Calculated properties

crystal  space group  system  theory  cell length a [angstrom]  lattice constant c [angstrom]  D_calc [g/cm³]  ⟨d_NN⟩ [angstrom]  min. Nb–1NN distance [angstrom]  longest Nb–neighbour distance in the first coordination sphere [angstrom]
Ga₂Ni₉Nb  P4/mmm  +2% biaxial strain in the (001) plane  DFT-PBEsol  3.648  10.30  9.215  2.491  2.537  2.579